First-principles data

* YScAl2N4 (R-3m), S_N (next to 3 Al and 3 Y), on 1 of 16 sublattice sites: MACE-MPA-0+D3(BJ) (machine-learned potential) substitution energy 1.6 eV
* MoSiC2 (P3m1), Ga_Si (site 2 of 2), on 1 of 8 sublattice sites: DFT (PBEsol) substitution energy 1.6 eV